Computed values

gaseous WO2(OH)⁻, singlet, anion of: hydroxodioxotungsten by ωB97X-D3(BJ) -> center-to-ligand d_min(W–O) 1.734 Å, maximum W–O distance (central atom to ligand) 1.935 Å, smallest oxygen–tungsten–oxygen angle 116 deg, largest oxygen–tungsten–oxygen bond angle 123 deg